Calculated properties

1. Ca2Cu2Mg3 [C2/m]: r²SCAN volume 22.8 A^3/atom
2. CPu3Sn [Pm-3m]: r²SCAN volume 23.7 A^3/atom
3. Cu3InSc4 [R-3m]: r²SCAN volume 18.3 A^3/atom
4. AgRuSb6 [C2/m]: r2SCAN+rVV10 volume 26.6 A^3/atom
5. EuFrS4Si [P212121]: r2SCAN+rVV10 volume 28.0 A^3/atom
6. Ge2Pt3Si2 [C2/m]: r²SCAN volume 16.6 A^3/atom
7. Cl6ScTlV [P-31c]: r2SCAN+U+rVV10 volume 27.9 A^3/atom
8. AgPd3Ti2 [P4mm]: r²SCAN volume 15.6 A^3/atom
9. C2H18F6N8O2Si [P-1]: r2SCAN+rVV10 volume 8.2 A^3/atom
10. LuF3 (lutetium fluoride) [P-3m1]: r²SCAN volume 13.8 A^3/atom
11. Co3Ge2In2 [C2/m]: r²SCAN volume 15.9 A^3/atom
12. C10H10CoF6O5 [P-1]: r2SCAN+rVV10 volume 10.1 A^3/atom
13. Pt4TaZn3 [P4/mmm]: r²SCAN volume 14.7 A^3/atom
14. Ca2Ir5B4 [Fmmm]: r²SCAN volume 13.8 A^3/atom
15. LaO8Pu2U [Pmmm]: r2SCAN+U volume 13.6 A^3/atom
16. In4Mg2ScSr [R-3m]: r²SCAN volume 26.7 A^3/atom